Q: What does r2SCAN+D3(BJ) give for Al2Ca2Te5 (P-3m1, #164) (+1.6% equibiaxial strain in (0001))?
A: The atomic volume is 33.4 Å³ per atom.

Task: estimate the GGA-PBEsol result for In2AuNi2Pd (Cmmm, #65).
Answer: atomic volume 17.4 Å³ per atom